With HISS, we obtain for a neutral nitrogen-site vacancy in Zr6NO2 (Pnnm, No. 58) (36-atom host supercell) a density of electronic states g(E) within roughly 0.4 eV on either side of the Fermi level of 0.325 states/eV per atom.
With LAK, we obtain for nitrogen incorporated on the carbon sublattice (next to 3 Hf and 3 V) in Hf2VC3 (P-3m1, No. 164) (1/12 substitution) a density of electronic states g(E) within roughly 0.4 eV on either side of the Fermi level of 0.317 states/eV per atom.